First-principles data

Calculations on an orthorhombic ordered GaTe<sub>0.5</sub>S<sub>0.5</sub>(010) slab (#58) with r²SCAN+rVV10 yield a surface energy of 0.13 J/m2.
Calculations on a rhombohedral Fe<sub>3</sub>O<sub>4</sub>(001) slab (#166) with r²SCAN+U+rVV10 yield an ionization potential of 4.39 eV.
Calculations on trigonal Ag<sub>3</sub>InF<sub>6</sub> (#163) with a fit to the RPA's screening (on r²SCAN's bands) yield an inverse range of the screening of 1.40 Å⁻¹.
Calculations on a monoclinic SrLa<sub>2</sub>TaS<sub>6</sub>Cl(100) slab (#4) with r2SCAN yield a surface energy of 0.38 J/m2.
Calculations on hexagonal PbAs<sub>2</sub>O<sub>6</sub> (#193) with r2SCAN yield a formation energy of -1.39 eV/atom.
Calculations on monoclinic ordered Cu<sub>2</sub>Cd<sub>0.5</sub>Zn<sub>0.5</sub>GeO<sub>4</sub> (#13) with r2SCAN yield a volume of 11.7 Å³/atom.
With r²SCAN+rVV10, we obtain for YSi2 (P6/mmm) a magnetic moment of 0.00 μB/atom.
With r²SCAN+rVV10, we obtain for trigonal RbNi<sub>6</sub>In<sub>4</sub> (#164) (remark: the magnetic order is undecided) a magnetic moment of 0.15 μB/atom.